When the reaction Rh(C2H4)2(acac)(g) + 47/2 H2O2(g) → Rh(s) + 9 CO2(g) + 31 H2O(g) (acac: acetylacetonate) is calculated with r2SCAN+rVV10//rev-vdW-DF2 (remark: this method missed its lab check, putting depositions too far uphill), the electronic reaction energy ΔEr is -75.53 eV, the Gibbs free energy of reaction at 200 °C and 1 bar partial pressure of each gas is -86.03 eV, the Gibbs free energy of reaction at 300 °C and 1 bar partial pressure of each gas is -88.10 eV and the Gibbs free energy of reaction at 400 °C and 1 bar partial pressure of each gas is -90.11 eV.
We ran rev-vdW-DF2 on the reaction MoH2Cp2(g) + 4 H2(g) → Mo(s) + 5 C2H4(g) (remark: this method missed its lab check, putting depositions too far uphill) and found that its electronic reaction energy ΔEr is -0.02 eV, its Gibbs free energy of reaction at 200 °C and 1 bar partial pressure of each gas is -0.22 eV, its Gibbs free energy of reaction at 300 °C and 1 bar partial pressure of each gas is -0.40 eV and its Gibbs free energy of reaction at 400 °C and 1 bar partial pressure of each gas is -0.56 eV.
When the reaction RuCp2(g) + CH3CH(CH3)OH(g) → Ru(s) + 2 CpH(g) + CH3C(CH2)OH(g) is calculated with RPBE//rev-vdW-DF2 (remark: this method missed its lab check, putting depositions too far uphill), the electronic reaction energy ΔEr is 1.13 eV, the Gibbs free energy of reaction at 200 °C and 1 bar partial pressure of each gas is 0.09 eV, the Gibbs free energy of reaction at 300 °C and 1 bar partial pressure of each gas is -0.11 eV and the Gibbs free energy of reaction at 400 °C and 1 bar partial pressure of each gas is -0.30 eV.
When the reaction MoOCl4(g) + 4 SiHCl3(g) + 3 H2(g) → MoSi2(s) + SiCl4(g) + SiCl3OH(g) + 9 HCl(g) is calculated with RPBE//rev-vdW-DF2 (remark: this method missed its lab check, putting depositions too far uphill), the electronic reaction energy ΔEr is 2.27 eV, the Gibbs free energy of reaction at 200 °C and 1 bar partial pressure of each gas is 0.44 eV, the Gibbs free energy of reaction at 300 °C and 1 bar partial pressure of each gas is 0.05 eV and the Gibbs free energy of reaction at 400 °C and 1 bar partial pressure of each gas is -0.34 eV.
When the reaction RuCp2(g) + SiCl4(g) + 7 H2(g) → RuSi(s) + 5 C2H4(g) + 4 HCl(g) is calculated with r2SCAN+rVV10//rev-vdW-DF2 (remark: this method missed its lab check, putting depositions too far uphill), the electronic reaction energy ΔEr is 1.54 eV, the Gibbs free energy of reaction at 200 °C and 1 bar partial pressure of each gas is 1.15 eV, the Gibbs free energy of reaction at 300 °C and 1 bar partial pressure of each gas is 0.93 eV and the Gibbs free energy of reaction at 400 °C and 1 bar partial pressure of each gas is 0.72 eV.
When the reaction Ti(N(CH3)2)4(g) + 2 SiHCl3(g) → TiSi2(s) + 4 CH3NCH2(g) + 6 HCl(g) is calculated with RPBE//rev-vdW-DF2 (remark: this method missed its lab check, putting depositions too far uphill), the electronic reaction energy ΔEr is 8.26 eV, the Gibbs free energy of reaction at 200 °C and 1 bar partial pressure of each gas is 2.88 eV, the Gibbs free energy of reaction at 300 °C and 1 bar partial pressure of each gas is 1.91 eV and the Gibbs free energy of reaction at 400 °C and 1 bar partial pressure of each gas is 0.93 eV.
When the reaction IrCp(CO)2(g) + 12 H2O(g) → Ir(s) + 7 CO2(g) + 29/2 H2(g) is calculated with r2SCAN+rVV10//rev-vdW-DF2 (remark: this method missed its lab check, putting depositions too far uphill), the electronic reaction energy ΔEr is 4.65 eV, the Gibbs free energy of reaction at 200 °C and 1 bar partial pressure of each gas is -1.90 eV, the Gibbs free energy of reaction at 300 °C and 1 bar partial pressure of each gas is -2.75 eV and the Gibbs free energy of reaction at 400 °C and 1 bar partial pressure of each gas is -3.63 eV.
When the reaction Al(CH3CH(CH2)CH3)3(g) + IrH(PF3)4(g) → IrAl(s) + 3 CH3C(CH2)CH3(g) + 4 PF3(g) + 2 H2(g) is calculated with optB88-vdW//rev-vdW-DF2 (remark: this method missed its lab check, putting depositions too far uphill), the electronic reaction energy ΔEr is 2.31 eV, the Gibbs free energy of reaction at 200 °C and 1 bar partial pressure of each gas is -3.41 eV, the Gibbs free energy of reaction at 300 °C and 1 bar partial pressure of each gas is -4.46 eV and the Gibbs free energy of reaction at 400 °C and 1 bar partial pressure of each gas is -5.49 eV.
We ran rev-vdW-DF2 on the reaction 2 TiSi(s) + Si2H6(g) → 2 TiSi2(s) + 3 H2(g) (remark: not checked against measurements) and found that its electronic reaction energy ΔEr is -0.76 eV, its Gibbs free energy of reaction at 200 °C and 1 bar partial pressure of each gas is -1.79 eV, its Gibbs free energy of reaction at 300 °C and 1 bar partial pressure of each gas is -1.98 eV and its Gibbs free energy of reaction at 400 °C and 1 bar partial pressure of each gas is -2.17 eV.
When the reaction Nb(N(CH3)2)5(g) + 2/3 Si3H8(g) → NbSi2(s) + 5 CH3NCH2(g) + 31/6 H2(g) is calculated with r2SCAN+rVV10//rev-vdW-DF2 (remark: this method missed its lab check, putting depositions too far uphill), the electronic reaction energy ΔEr is 5.18 eV, the Gibbs free energy of reaction at 200 °C and 1 bar partial pressure of each gas is -1.38 eV, the Gibbs free energy of reaction at 300 °C and 1 bar partial pressure of each gas is -2.54 eV and the Gibbs free energy of reaction at 400 °C and 1 bar partial pressure of each gas is -3.71 eV.
When the reaction Ru(tmm)(CO)3(g) + 3 [AlH(CH3)2]2(g) → RuAl6(s) + CH3C(CH2)CH3(g) + 3 CO(g) + 2 H2(g) + 12 CH3(g) (tmm: trimethylenemethane) is calculated with RPBE//rev-vdW-DF2 (remark: this method missed its lab check, putting depositions too far uphill), the electronic reaction energy ΔEr is 20.46 eV, the Gibbs free energy of reaction at 200 °C and 1 bar partial pressure of each gas is 10.06 eV, the Gibbs free energy of reaction at 300 °C and 1 bar partial pressure of each gas is 8.14 eV and the Gibbs free energy of reaction at 400 °C and 1 bar partial pressure of each gas is 6.25 eV.
When the reaction 3 AlH3(N(CH3)3)(g) + 1/2 [Cu(Me-amd)]2(g) → CuAl2(s) + AlH2(Me-amd)(g) + 3 N(CH3)3(g) + 7/2 H2(g) (Me-amd: N,N'-dimethylacetamidinate) is calculated with optB88-vdW//rev-vdW-DF2 (remark: this method missed its lab check, putting depositions too far uphill), the electronic reaction energy ΔEr is -1.11 eV, the Gibbs free energy of reaction at 200 °C and 1 bar partial pressure of each gas is -3.79 eV, the Gibbs free energy of reaction at 300 °C and 1 bar partial pressure of each gas is -4.30 eV and the Gibbs free energy of reaction at 400 °C and 1 bar partial pressure of each gas is -4.82 eV.
When the reaction 15/2 Mo3Si(s) + Mo(N(CH3)2)4(g) → 3/2 Mo5Si3(s) + Si3N4(s) + 8 Mo2C(s) + 12 H2(g) is calculated with r2SCAN+rVV10//rev-vdW-DF2 (remark: this method missed its lab check, putting depositions too far uphill), the electronic reaction energy ΔEr is -4.56 eV, the Gibbs free energy of reaction at 200 °C and 1 bar partial pressure of each gas is -12.96 eV, the Gibbs free energy of reaction at 300 °C and 1 bar partial pressure of each gas is -14.15 eV and the Gibbs free energy of reaction at 400 °C and 1 bar partial pressure of each gas is -15.38 eV.
We ran rev-vdW-DF2 on the reaction 9/13 Al3Ta(s) + Al(CH3)3(g) → 10/13 Al4C3(s) + 9/13 TaC(s) + 9/2 H2(g) (remark: this method missed its lab check, putting depositions too far uphill) and found that its electronic reaction energy ΔEr is -0.05 eV, its Gibbs free energy of reaction at 200 °C and 1 bar partial pressure of each gas is -2.27 eV, its Gibbs free energy of reaction at 300 °C and 1 bar partial pressure of each gas is -2.56 eV and its Gibbs free energy of reaction at 400 °C and 1 bar partial pressure of each gas is -2.87 eV.
We ran optB88-vdW//rev-vdW-DF2 on the reaction Co(iPr-dad)2(g) + 2 SiH4(g) → CoSi2(s) + 8/3 CH3CCH(g) + 2 CH3CN(g) + C2H4(g) + 2 HCN(g) + 26/3 H2(g) (iPr-dad: 1,4-diisopropyl-1,4-diazabutadiene) (remark: this method missed its lab check, putting depositions too far uphill) and found that its electronic reaction energy ΔEr is 10.73 eV, its Gibbs free energy of reaction at 200 °C and 1 bar partial pressure of each gas is -0.38 eV, its Gibbs free energy of reaction at 300 °C and 1 bar partial pressure of each gas is -2.32 eV and its Gibbs free energy of reaction at 400 °C and 1 bar partial pressure of each gas is -4.28 eV.
We ran r2SCAN+rVV10//rev-vdW-DF2 on the reaction 3/4 CoSi(s) + SiH3Cl(g) → 3/4 CoSi2(s) + 1/4 SiCl4(g) + 3/2 H2(g) (remark: not checked against measurements) and found that its electronic reaction energy ΔEr is -0.36 eV, its Gibbs free energy of reaction at 200 °C and 1 bar partial pressure of each gas is -0.69 eV, its Gibbs free energy of reaction at 300 °C and 1 bar partial pressure of each gas is -0.75 eV and its Gibbs free energy of reaction at 400 °C and 1 bar partial pressure of each gas is -0.82 eV.